Simulation summary

Ba2Au4ZnGe3 in P-4m2, Sb substituting for Ge (4-fold site), 16.7% Sb / DFT (r2SCAN) / DOS within ~0.4 eV of E_F 0.432 states/eV per atom
Cu3Ca2Ge in #194 / DFT (r2SCAN) / DOS within ~0.4 eV of E_F 0.399 states/eV per atom
Zn2Cu5CdAu8 in #8, dopants close together / hybrid DFT (HSE06) / DOS within ~0.4 eV of E_F 0.248 states/eV per atom
AgPd5 in #123 / HSE03 / DOS within ~0.4 eV of E_F 1.022 states/eV per atom
Zr2Si (dizirconium silicide) in #140 / optB88-vdW / DOS within ~0.4 eV of E_F 0.607 states/eV per atom
V2Ta3N5 in #187 / hybrid DFT (HSE06) / DOS within ~0.4 eV of E_F 0.042 states/eV per atom
GaNi14V in #123, neutral H in an interstitial position, periodic cell with 32 atoms / DFT (r2SCAN) (remark: doubtful) / DOS within ~0.4 eV of E_F 0.942 states/eV per atom / spin polarization near the Fermi level -61.59 % / total spin moment m_s of the cell 12.01 Bohr magnetons / highest spin moment of any atom 0.931 Bohr magnetons
AlAg4Sc5 in #123, neutral Sc on the Ag site (14-fold site), periodic cell with 40 atoms / BEEF-vdW / DOS within ~0.4 eV of E_F 1.089 states/eV per atom